Computed values

At the DFT-PBEsol level, RhPtAl$_2$ (space group Fm-3m, No. 225) (wavelength: 633, thickness: 10) shows a yellowness b* of 3, a chroma C* of 13, a share of sunlight that a flat surface absorbs of 41 %, a transmittance of daylight through a film 10 nm thick of 50 %, a width of the hyperbolic range of photon energy of 0.00 eV and a contrast of the reflectance between polarisations at 633 nm of 0 points.
At the DFT-r2SCAN level, Sr$_2$CuAlO$_5$ (space group Ima2, No. 46) (wavelength: 555, thickness: 200) shows a yellowness b* of 3, a chroma C* of 4, a share of sunlight that a flat surface absorbs of 73 %, a transmittance of daylight through a film 200 nm thick of 1 %, a width of the hyperbolic range of photon energy of 0.00 eV and a contrast of the reflectance between polarisations at 555 nm of 28 points.
According to DFT-r2SCAN, Re6RuOs (space group P-6m2) (wavelength: 633, thickness: 10) has a yellowness b* of -1, a chroma C* of 1, a share of sunlight that a flat surface absorbs of 36 %, a transmittance of daylight through a film 10 nm thick of 19 %, a width of the hyperbolic range of photon energy of 0.00 eV and a contrast of the reflectance between polarisations at 633 nm of 9 points.
According to DFT-r2SCAN, Hf$_3$TaV$_3$C$_3$Cl$_8$ (space group P3m1, No. 156) (wavelength: 555, thickness: 200) has a yellowness b* of -1, a chroma C* of 3, a share of sunlight that a flat surface absorbs of 70 % and a transmittance of daylight through a film 200 nm thick of 2 %.
At the DFT-PBEsol level, Ru$_2$Ir (space group Cmcm, No. 63) (wavelength: 633, thickness: 10) shows a yellowness b* of 0.0, a chroma C* of 1, a share of sunlight that a flat surface absorbs of 23 %, a transmittance of daylight through a film 10 nm thick of 7 %, a width of the hyperbolic range of photon energy of 0.00 eV and a contrast of the reflectance between polarisations at 633 nm of 7 points.
At the DFT-r2SCAN level, Mg$_{17}$Cd$_{22}$Sb$_5$N$_6$ (space group P4/mmm, No. 123) (wavelength: 800, thickness: 10) shows a yellowness b* of 10, a chroma C* of 12, a share of sunlight that a flat surface absorbs of 27 %, a transmittance of daylight through a film 10 nm thick of 45 %, a width of the hyperbolic range of photon energy of 0.03 eV and a contrast of the reflectance between polarisations at 800 nm of 5 points.
At the DFT-r2SCAN level, Mn3SbTe2 (space group Cm) (wavelength: 633, thickness: 10) shows a yellowness b* of -4, a chroma C* of 4, a share of sunlight that a flat surface absorbs of 70 %, a transmittance of daylight through a film 10 nm thick of 56 %, a width of the hyperbolic range of photon energy of 0.51 eV and a contrast of the reflectance between polarisations at 633 nm of 9 points.
According to DFT-PBEsol, Ca$_5$Sm$_2$Rh (space group R-3m, No. 166) (wavelength: 633, thickness: 10) has a yellowness b* of 8, a chroma C* of 9, a share of sunlight that a flat surface absorbs of 39 %, a transmittance of daylight through a film 10 nm thick of 47 %, a width of the hyperbolic range of photon energy of 0.00 eV and a contrast of the reflectance between polarisations at 633 nm of 2 points.
At the r²SCAN+rVV10 level, TaAs (space group P-6m2) (wavelength: 1240, thickness: 10) shows a yellowness b* of 4, a chroma C* of 4, a share of sunlight that a flat surface absorbs of 51 %, a transmittance of daylight through a film 10 nm thick of 21 %, a width of the hyperbolic range of photon energy of 0.00 eV and a contrast of the reflectance between polarisations at 1240 nm of 2 points.
According to DFT-PBEsol, SrPd$_2$Al$_2$ (space group I4/mmm, No. 139) (wavelength: 633, thickness: 10) has a yellowness b* of 25, a chroma C* of 26, a share of sunlight that a flat surface absorbs of 26 %, a transmittance of daylight through a film 10 nm thick of 54 %, a width of the hyperbolic range of photon energy of 0.00 eV and a contrast of the reflectance between polarisations at 633 nm of 4 points.
At the DFT-r2SCAN level, MgCu$_4$P$_2$ (space group P4$_2$/mnm, No. 136) (wavelength: 633, thickness: 10) shows a yellowness b* of -5, a chroma C* of 7, a share of sunlight that a flat surface absorbs of 54 %, a transmittance of daylight through a film 10 nm thick of 22 %, a width of the hyperbolic range of photon energy of 0.00 eV and a contrast of the reflectance between polarisations at 633 nm of 9 points.
According to r²SCAN+rVV10, AlSi$_2$Se$_6$ (space group I-42d, No. 122) (wavelength: 555, thickness: 200) has a yellowness b* of -6, a chroma C* of 6, a share of sunlight that a flat surface absorbs of 80 %, a transmittance of daylight through a film 200 nm thick of 36 %, a width of the hyperbolic range of photon energy of 0.00 eV and a contrast of the reflectance between polarisations at 555 nm of 1 points.
According to DFT-r2SCAN, Al28Si6P21 (space group P-4m2) (wavelength: 555, thickness: 200) has a yellowness b* of 0.0, a chroma C* of 3, a share of sunlight that a flat surface absorbs of 66 %, a transmittance of daylight through a film 200 nm thick of 0.00 %, a width of the hyperbolic range of photon energy of 0.23 eV and a contrast of the reflectance between polarisations at 555 nm of 24 points.
At the DFT-r2SCAN level, TiNiPt$_2$ (space group P4/mmm, No. 123) (wavelength: 633, thickness: 10) shows a yellowness b* of -4, a chroma C* of 4, a share of sunlight that a flat surface absorbs of 38 %, a transmittance of daylight through a film 10 nm thick of 8 %, a width of the hyperbolic range of photon energy of 0.00 eV and a contrast of the reflectance between polarisations at 633 nm of 1 points.
At the DFT-r2SCAN level, La$_5$Sb$_3$ (space group P6$_3$/mcm, No. 193) (wavelength: 555, thickness: 10) shows a yellowness b* of -3, a chroma C* of 3, a share of sunlight that a flat surface absorbs of 56 %, a transmittance of daylight through a film 10 nm thick of 42 %, a width of the hyperbolic range of photon energy of 0.00 eV and a contrast of the reflectance between polarisations at 555 nm of 3 points.
At the DFT-r2SCAN level, V$_2$GeC (space group P6$_3$/mmc, No. 194) (wavelength: 1000, thickness: 10) shows a yellowness b* of 6, a chroma C* of 8, a share of sunlight that a flat surface absorbs of 44 %, a transmittance of daylight through a film 10 nm thick of 29 %, a width of the hyperbolic range of photon energy of 0.00 eV and a contrast of the reflectance between polarisations at 1000 nm of 1 points.
According to r²SCAN+rVV10, PbPt$_2$O$_4$ (space group P-1, No. 2) (wavelength: 633, thickness: 10) has a yellowness b* of 0.0, a chroma C* of 7, a share of sunlight that a flat surface absorbs of 64 %, a transmittance of daylight through a film 10 nm thick of 69 %, a width of the hyperbolic range of photon energy of 0.72 eV and a contrast of the reflectance between polarisations at 633 nm of 16 points.
According to DFT-r2SCAN, Mn$_4$SbTe$_4$ (space group I-4, No. 82) (wavelength: 633, thickness: 10) has a yellowness b* of -21, a chroma C* of 21, a share of sunlight that a flat surface absorbs of 61 %, a transmittance of daylight through a film 10 nm thick of 81 %, a width of the hyperbolic range of photon energy of 0.00 eV and a contrast of the reflectance between polarisations at 633 nm of 1 points.
According to DFT-r2SCAN, Cu$_3$NiSiS$_5$ (space group P1, No. 1) (wavelength: 555, thickness: 200) has a yellowness b* of -8, a chroma C* of 11, a share of sunlight that a flat surface absorbs of 66 %, a transmittance of daylight through a film 200 nm thick of 9 %, a width of the hyperbolic range of photon energy of 0.00 eV and a contrast of the reflectance between polarisations at 555 nm of 2 points.
According to r²SCAN+rVV10, Ba$_5$Zr$_2$Ti$_2$WN$_{10}$ (space group P4, No. 75) (wavelength: 1550, thickness: 10) has a yellowness b* of -9, a chroma C* of 10, a share of sunlight that a flat surface absorbs of 76 %, a transmittance of daylight through a film 10 nm thick of 81 %, a width of the hyperbolic range of photon energy of 0.00 eV and a contrast of the reflectance between polarisations at 1550 nm of 50 points.
At the DFT-r2SCAN level, WRe$_8$C (space group Pmn2$_1$, No. 31) (wavelength: 633, thickness: 10) shows a yellowness b* of 0.0, a chroma C* of 1, a share of sunlight that a flat surface absorbs of 38 %, a transmittance of daylight through a film 10 nm thick of 19 %, a width of the hyperbolic range of photon energy of 0.00 eV and a contrast of the reflectance between polarisations at 633 nm of 11 points.
At the DFT-r2SCAN level, alpha-Ta5Si3 (space group I4/mcm) (wavelength: 633, thickness: 10) shows a yellowness b* of 5, a chroma C* of 5, a share of sunlight that a flat surface absorbs of 43 %, a transmittance of daylight through a film 10 nm thick of 24 %, a width of the hyperbolic range of photon energy of 0.00 eV and a contrast of the reflectance between polarisations at 633 nm of 0 points.
According to DFT-r2SCAN, Ta$_4$Be$_2$C$_5$ (space group P-3m1, No. 164) (wavelength: 633, thickness: 10) has a yellowness b* of 33, a chroma C* of 33, a share of sunlight that a flat surface absorbs of 39 %, a transmittance of daylight through a film 10 nm thick of 39 %, a width of the hyperbolic range of photon energy of 0.00 eV and a contrast of the reflectance between polarisations at 633 nm of 5 points.